Simulation summary

crystal & case & functional & remark & result \\
\hline
OH-bearing amorphous SiO$_{2}$, rearranged & one impact of a neutral 25 eV Ar atom, incident along the normal, on a line that passes 1.06 Å from O 2.2 Å below the top and 1.50 Å from Si 2.4 Å below the top, slab at 0 K, depths below the host's highest atom, negative above it & r2SCAN molecular dynamics & the total energy wasn't well conserved; one trajectory, not a mean; a learned potential made the glass & lattice kinetic energy of the slab at time 270 fs 7.71 eV \\
Si(100)-(2×1):H with one H per dimer Si atom & one impact of a neutral 50 eV Ar atom, incident at 55° from the normal, on a line that passes 1.07 Å from H 1.4 Å above the top and 1.85 Å from Si at the top, slab at 0 K, depths below the host's highest atom, negative above it & r2SCAN molecular dynamics & one trajectory, not a mean & lattice kinetic energy of the slab at time 184.9 fs 14.90 eV; lattice kinetic energy of the slab at time 225.1 fs 10.71 eV; lattice kinetic energy of the slab at time 346.2 fs 9.32 eV \\
adsorbate-free monoclinic HfO$_{2}$($\bar{1}$11) & one impact of a neutral 25 eV He atom, incident along the normal, on a line that passes 0.80 Å from O 1.2 Å below the top and 1.59 Å from Hf 1.2 Å below the top, slab at 0 K, depths below the host's highest atom, negative above it & r2SCAN molecular dynamics & the total energy wasn't well conserved; one trajectory, not a mean & lattice kinetic energy of the slab at time 0.4 fs 0.00 eV; lattice kinetic energy of the slab at time 2.2 fs 0.00 eV; lattice kinetic energy of the slab at time 4.1 fs 0.00 eV; lattice kinetic energy of the slab at time 6 fs 0.01 eV; lattice kinetic energy of the slab at time 8.1 fs 0.48 eV; lattice kinetic energy of the slab at time 10.7 fs 2.75 eV \\
bare (100) face of Al & one impact of a neutral 50 eV Ar atom, incident along the normal, aimed at a point 0.1 Å from the highest Al atom, on a line that passes 0.10 Å from Al at the top and 1.90 Å from Al 2.1 Å below the top, slab at 0 K, depths below the host's highest atom, negative above it & r2SCAN molecular dynamics & one trajectory, not a mean & lattice kinetic energy of the slab at time 296.1 fs 3.29 eV \\